{"compound": "α-cristobalite SiO2(101) surface with 4.9 NH2 groups per nm²", "system": "reaction NH2* + aniline → NHPh* + NH3, A = 1.63 nm² per cell", "method": "r²SCAN+rVV10", "remark": "this method missed its lab check on barriers; the slab has a lower form; the surface is metastable, as it has a lower form", "activation barrier relative to the adsorbed state [eV]": 1.55, "TS energy relative to separated reactants [eV]": 0.82}